Computed values

compound & case & functional & remark & result \\
\hline
crystalline Mo3YN4 on amorphous ZrO2 with 4.5 O/nm² between them & - & DFT-r2SCAN & a learned potential made the glass; this method failed its lab check & effective work function 4.458 eV \\
Fm-3m Rb2PtCl6(111) on R-3m Bi2Se3(0001) & - & r2SCAN+rVV10 & - & work of separation 0.22 J m-2; shortest nearest-neighbor distance across the interface 3.40 Å; interface dipole (ID) -0.17 eV \\
interface between ScRh3 and 4H-SiC(0001) & - & DFT-r2SCAN & - & areal energy density of the interface 0.52 J m-2 \\
a-Al0.7Si0.3N1.1 in contact with 4H-SiC & - & dielectric-dependent PBE0 & a learned potential made the glass & computed insulator band gap 4.214 eV \\
Fm-3m TiN(100) on P21/c Ba2TiO4(001) & - & r2SCAN+rVV10 & - & shortest nearest-neighbor distance across the interface 2.10 Å; interface dipole (ID) 1.50 eV \\
interface between VSi2 and 4H-SiC(000-1) & - & DFT-r2SCAN & - & areal energy density of the interface 2.50 J m-2 \\
I4/mmm NbGa3(001) on P-4m2 Ga2AsP(100) [zincblende (110)] & - & r2SCAN+rVV10 with HSE06 band edges & this method failed a lab check: a barrier's change between two metals on one substrate & n-type Schottky barrier height 1.06 eV; p-type Schottky barrier height 0.70 eV \\
Tm on GaN(000-1) & - & r2SCAN with HSE06 band edges & this method failed its lab check; 4f levels left out & n-type Schottky barrier height 0.34 eV; p-type Schottky barrier height 2.81 eV \\
PtSi on Si(001), with segregated Be & - & r2SCAN with HSE06 band edges & this method failed its lab check & n-type Schottky barrier height 0.72 eV; p-type Schottky barrier height 0.40 eV \\
interface between Ti5Ge3 and AlN(10-10) & - & DFT-r2SCAN & - & areal energy density of the interface 2.17 J m-2 \\
P3221 SiO2(10-10) on Pm-3m RuAl(110) & - & r2SCAN+rVV10 & an idealized interface; this method failed its lab check & inverse interfacial capacitance density in the optical limit -2.6 m²/F; clamped-ion equivalent oxide thickness change ΔEOT -0.9 Å \\
amorphous SiZrO4 on monolayer WSe2 & - & dielectric-dependent PBE0 & a learned potential made the glass; this method failed its lab check & computed insulator band gap 7.309 eV \\
ScSi(010)/Si(001) contact with Se dopant atoms on interfacial Si sites & areal density 0.42 × 10¹⁴ cm⁻² & DFT-r2SCAN & an idealized interface; this method failed its lab check & impurity energy at the interface relative to the Si interior -2.70 eV; dopant energy at the interface relative to that in bulk ScSi -0.44 eV \\
As2Te3(100)/TiS2(0001) & - & r2SCAN+rVV10 & - & work of separation 0.23 J m-2; shortest nearest-neighbor distance across the interface 3.19 Å; interface dipole (ID) -1.30 eV \\
BaF2(111)/α-W(111) & - & r2SCAN+rVV10 & this method missed its lab check & out-of-plane high-frequency dielectric constant of the film 2.30 \\
InP/InAs0.4375P0.5625 on In0.5625Ga0.4375As(001) & - & HSE06+SOC & - & electron barrier from the first layer into the second layer -0.196 eV; hole barrier from the first layer into the second layer -0.275 eV; computed band gap of the first layer 1.365 eV; computed band gap of the second layer 0.894 eV \\
β-Al0.75In0.5Ga0.75O3/β-(Al0.25Ga0.75)2O3 heterostructure on β-Ga2O3(001) & - & a dielectric-dependent hybrid+SOC & - & electron barrier from the first layer into the second layer 0.311 eV; computed band gap of the first layer 4.990 eV; computed band gap of the second layer 5.391 eV \\
hexagonal CuI(10-10)/Te2SO7(010) & - & r2SCAN+rVV10 & - & work of separation 0.10 J m-2; shortest nearest-neighbor distance across the interface 2.22 Å; interface dipole (ID) 0.24 eV \\
Au3Cu on AlAs(110) & - & DFT-r2SCAN & - & areal energy density of the interface 0.58 J m-2 \\
a-Ta0.6Nb0.4O1.52N0.65 in contact with GaN & - & r2SCAN with hybrid band edges & a learned potential made the glass; this method failed a lab check: barrier for electrons & CBO (insulator minus the semiconductor) 0.262 eV \\
CaCN2(01-12)/AlP(100) & - & r2SCAN+rVV10 & - & work of separation 1.03 J m-2; shortest nearest-neighbor distance across the interface 1.94 Å; interface dipole (ID) -2.34 eV \\
SrNiF6(10-10)/SnO2(110) & - & r2SCAN+rVV10 & - & work of separation 0.67 J m-2; shortest nearest-neighbor distance across the interface 2.12 Å; interface dipole (ID) -0.42 eV \\
TiSi(010)/Si(110) contact with B dopant atoms on interfacial Si sites & areal density 1.59 × 10¹⁴ cm⁻² & DFT-r2SCAN & the contact is strongly strained; an idealized interface; this method failed its lab check & dopant energy on the Si sublattice deep inside TiSi, relative to the primary interface site 0.60 eV \\
rhombohedral MoS2(0001) contacted by Mo2B(101) & - & r2SCAN+rVV10 with HSE06 band edges & this method failed a lab check: a barrier's change between two metals on one substrate & n-type Schottky barrier height 0.52 eV; p-type Schottky barrier height 0.89 eV \\
Ag3Sb on diamond(110) & - & DFT-r2SCAN & - & areal energy density of the interface 4.37 J m-2 \\
PdGe(011)/NbGa3(001) & - & r2SCAN+rVV10 & - & work of separation 2.17 J m-2; shortest nearest-neighbor distance across the interface 2.55 Å; contact potential difference 0.29 eV \\
F-43m CuBr(100) on Fd-3m ZnCr2O4(100) & - & r2SCAN+rVV10 & - & shortest nearest-neighbor distance across the interface 1.90 Å; interface dipole (ID) -0.54 eV \\
Ge-for-Ga substitution at the Pt/GaAs interface, Pt(001) on GaAs(001) & areal density 1.56 × 10¹⁴ cm⁻² & DFT-HSE06 & an idealized interface; the same calculation in r2SCAN failed its lab check on Si and Ge & Schottky barrier height for electrons, φ_Bn 0.86 eV; barrier height for hole injection from the contact 0.49 eV \\
interface between VPt3 and GaN(000-1) & - & r2SCAN with HSE06 band edges & this method failed its lab check & n-type Schottky barrier height 1.88 eV; p-type Schottky barrier height 1.27 eV \\
crystalline WAlN2/a-ZrO2 interface, with 4.5 O/nm² at the interface & - & DFT-r2SCAN & a learned potential made the glass; this method failed its lab check & effective work function 3.955 eV \\
Hf3Si2(100)/PtSi(011) & - & r2SCAN+rVV10 & - & work of separation 3.51 J m-2; shortest nearest-neighbor distance across the interface 2.35 Å; contact potential difference -1.65 eV \\
interface between Ta2C and AlN(10-10) & - & r2SCAN with HSE06 band edges & this method failed its lab check & n-type Schottky barrier height 2.63 eV; p-type Schottky barrier height 2.98 eV \\